Q: What does HISS give for a Ba5Bi2O2(010) slab (C2/m, no. 12) (film thickness 11.1 Å)?
A: The ionization energy is 2.42 eV.

Q: What does HSE12s give for a double perovskite La2NiPtO6(010) slab (film thickness 11.3 Å)?
A: The ionization energy is 6.47 eV.